DFT results

Calculations on MnCo (#74) with r2SCAN meta-GGA yield a computed band gap of 0.0 eV.
Calculations on GdMoO₄Br (#2) with r2SCAN meta-GGA yield a computed band gap of 2.2 eV.
With HSE06 hybrid DFT, we obtain for β-magnesium pyrophosphate (#12) a computed band gap of 7.5 eV.
With HSE06 hybrid DFT, we obtain for CsCaUCl₆ (#163) a computed band gap of 3.4 eV.
Calculations on C₁₀H₁₂Br₂O₂ (#2) with HSE06 hybrid DFT yield a computed band gap of 3.3 eV.
With HSE06 hybrid DFT, we obtain for Hf₄Zr₃N₈ (#12) a computed band gap of 0.0 eV.
Calculations on C₉H₁₃Cl₂N₃O (#2) with r²SCAN+rVV10 yield a computed band gap of 2.1 eV.
With HSE06 hybrid DFT, we obtain for C₁₈H₁₈N₈NiO₂ (#2) a computed band gap of 4.4 eV.
With HSE06 hybrid DFT, we obtain for BaZnPF (#129) a computed band gap of 1.2 eV.
Calculations on BaNiScTe3 (C2/m) with HSE06 hybrid DFT yield a computed band gap of 0.4 eV.
Calculations on Cs₂VCl₅F (#107) with HSE06 hybrid DFT yield a computed band gap of 2.8 eV.
With HSE06 hybrid DFT, we obtain for Na4PtSc3O8 (C2/m) a computed band gap of 2.4 eV.
With r²SCAN+rVV10, we obtain for Cs2Rb3InCl6 (C2/m) a computed band gap of 3.8 eV.
With HSE06 hybrid DFT, we obtain for SrLa2Se4 (I-42d) a computed band gap of 2.6 eV.
With HSE06 hybrid DFT, we obtain for K₂SeS₂O₆ (#14) a computed band gap of 4.4 eV.
With r²SCAN+U, we obtain for MgNiMnO(PO₄)₂ (#62) a computed band gap of 1.1 eV.